{"compound": "regular C-C bond with added Cl near the interface of SiO₂ on the polar faces of 4H-SiC (model 4)", "system": "1.1 Å into the 4H-SiC from its (0001) silicon-face interface with SiO₂ (interface 1)", "method": "HISS", "remark": "one site in one model; a metastable level in HSE06; the passivant doesn't stay bonded at the defect; the defect moves or rebonds away from this site; its depth differs with its charge; the same calculation in HSE06 missed its lab check", "Fermi level above the 4H-SiC VBM at which charge states 0 and -1 have equal formation energy [eV]": 1.78}